Calculated properties

At the GGA-PBE level, KRbHfCl₆ (#216) (remark: doubtful: the cell and its end members may not have kept one structure) shows an energy of mixing from Rb2HfCl6 and K2HfCl6 in the Fm-3m structure of 0.749 meV/atom.